DFT results

| compound | space group | case | functional | remark | result |
|---|---|---|---|---|---|
| TaSi | I4_1md, no. 109 | - | r2SCAN+SOC | - | electronic DOS in a window of about ±0.2 eV centered on the Fermi energy 0.761 states/eV per atom; ⟨v_F⟩ 2.416 10⁵ m/s |
| Pt2S3Te | P3m1, no. 156 | +3% equibiaxial strain in (0001) | r2SCAN+D3(BJ) | - | electronic DOS in a window of about ±0.2 eV centered on the Fermi energy 0.234 states/eV per atom; energy relative to the unstrained structure 18.78 meV/atom; average in-plane stress (tensile positive) 5.082 GPa |
| Sc2C | P-3m1, no. 164 | -1% equibiaxial strain in (0001) | PBEsol | - | electronic DOS in a window of about ±0.2 eV centered on the Fermi energy 0.873 states/eV per atom; ⟨v_F⟩ 2.164 10⁵ m/s; energy relative to the unstrained structure 2.675 meV/atom; average in-plane stress (tensile positive) -2.561 GPa |
| TiVS4 | P2/m | on the lattice of HfVS4 | AM05+SOC | - | electronic DOS in a window of about ±0.2 eV centered on the Fermi energy 0.641 states/eV per atom; largest single-site spin moment (m_max) 1.040 μ_B; maximum absolute site-resolved orbital moment m_orb 0.030 μ_B |
| TiSeTe | P3m1, no. 156 | using the MnSeTe cell parameters | mBEEF | - | electronic DOS in a window of about ±0.2 eV centered on the Fermi energy 0.373 states/eV per atom; ⟨v_F⟩ 2.574 10⁵ m/s |
| Sn4GeSi3 | R3m, no. 160 | shear strain of +4.5% between the [1-100] and [0001] directions | SCAN+rVV10 | doubtful | electronic DOS in a window of about ±0.2 eV centered on the Fermi energy 0.192 states/eV per atom |
| inverse Heusler Fe2CoGa | - | - | OFR2 | - | electronic DOS in a window of about ±0.2 eV centered on the Fermi energy 0.828 states/eV per atom; ⟨v_F⟩ 2.829 10⁵ m/s; spin polarization P close to the Fermi level -38.47 %; largest single-site spin moment (m_max) 2.536 μ_B |
| Li5CdCu4 | Cmmm, no. 65 | - | r2SCAN | - | electronic DOS in a window of about ±0.2 eV centered on the Fermi energy 0.273 states/eV per atom |